compound & space group & theory & remark & highest optical phonon frequency at Γ [1/cm] \\
\hline
CsRb3Gd4S8 & R-3m, no. 166 & MACE-MPA-0 (machine-learned potential) & without LO-TO splitting & 263 \\